Calculated properties

We ran r2SCAN molecular dynamics on the recoil ejection of Ti from the surface of bare rutile TiO₂ (110) slab (Ti sitting 1.44 Å below the top atom, 5-fold coordinated to substrate O, one run after a 27.24 eV kick straight out along the normal, lateral cell area 1.15 nm², 0 K) and found that its magnetic moment within the Ti's atomic spheres (at 47.13 fs) is 2.12 μB, its magnetic moment within the Ti's atomic spheres (at 57.1 fs) is 2.26 μB, its magnetic moment within the Ti's atomic spheres (at 70.62 fs) is 2.30 μB and its magnetic moment within the Ti's atomic spheres (at 85.46 fs) is 2.31 μB.

We ran r2SCAN+rVV10 on the reaction Zr(C2H5)3* + F* + C2H6(g) → Zr(C2H5)4* + HF(g) at a top Zr atom (originally bonded to 6 F) on (1̄11) face of β-ZrF₄ (1.80 nm² surface cell) (remark: not checked against measurements) and found that its reaction energy of the ligand's uptake is 2.79 eV.

We ran DFT (r2SCAN) on Li substituting for Ru in amorphous Ru₇₀Ta₃₀ (mean value over the sites sampled) (remark: not checked against measurements; a learned potential made the glass) and found that its substitution energy (against bulk Li and bulk Ru) is 0.56 eV.

When an ordered monolayer of the amine C18H39N (R-NH2 → RNH2*, R = octadecyl) on clean Ti(0001) single-crystal surface (4.49 × 10¹⁴ molecules/cm², 1 per cell) is calculated with BEEF-vdW on rev-vdW-DF2 geometries (remark: not checked against measurements; r2SCAN+rVV10's magnetism here may be an artefact), the work function of the uncoated surface is 4.53 eV.

When an O atom (bonded to 3 In and 1 Ga; 2.87 Å from the defect) at an O vacancy (charge 0; the missing O was bonded to 1 In, 1 Ga and 1 Zn; nearest metals Zn at 1.5 Å, In at 1.6 Å, Ga at 2.6 Å, Ga at 3.3 Å and In at 3.7 Å) in amorphous InGaZnO4 (cooled at 3 K/ps) is calculated with DFT (r2SCAN) (remark: such values missed their lab check; a learned potential made the glass), the quadrupole coupling C_Q of ¹⁷O is 1.61 MHz and the field-gradient asymmetry η is 0.89.

We ran DD-PBE0 on HSE06 geometries on the complex formed by an Y dopant on a Hf site and a Sc dopant on a Hf site in ordered Hf₀.₅Zr₀.₅O₂ [Pc] (polar orthorhombic phase, Hf and Zr in alternate (001) planes, charge -1, spin 1/2, about C1 symmetry, nucleus: Sc with 7 O at 2.05 to 2.32 Å, part of the defect, 2.05 Å from the atom with the most spin) (remark: transition-metal guests' couplings missed their lab check; this charge is never the stable one) and found that its isotropic ⁴⁵Sc hyperfine coupling a is -18.0 MHz and its axial ⁴⁵Sc hyperfine coupling b (A∥ = a + 2b) is 0.55 MHz.

When a Zn atom (bonded to 4 O; 2.69 Å from the defect) at interstitial H (charge -1; as a hydroxyl; nearest metals Zn at 2.4 Å, Zn at 2.5 Å, Ga at 2.6 Å, Ga at 2.7 Å and Zn at 2.7 Å) in amorphous GaZnO_x (Ga/Zn = 1/1) is calculated with LAK on r2SCAN geometries (remark: such values missed their lab check; a learned potential made the glass; metals trap two of the electrons; includes a lasting rearrangement of the glass; the sign means little, as η is near 1), the quadrupole coupling C_Q of ⁶⁷Zn is 20.4 MHz.

When one impact of a neutral 75 eV Ar atom on fluorinated monoclinic HfO₂(1̄11) with 18.3 × 10¹⁴ F atoms/cm² (normal incidence, impact parameters 1.14 Å to F (1.0 Å above the surface) and 1.30 Å to Hf (0.5 Å below), slab at 0 K, depth measured from the topmost host atom, positive inward) is calculated with r2SCAN molecular dynamics (remark: one trajectory, not a mean), the distance from the projectile to its nearest atom (at 22.3 fs) is 1.73 Å, the distance from the projectile to its nearest atom (at 23.3 fs) is 1.73 Å, the distance from the projectile to its nearest atom (at 102.3 fs) is 2.11 Å, the distance from the projectile to its nearest atom (at 356.9 fs) is 2.52 Å, the distance from the projectile to its nearest atom (at 578.7 fs) is 2.51 Å and the distance from the projectile to its nearest atom (at 806.3 fs) is 3.32 Å.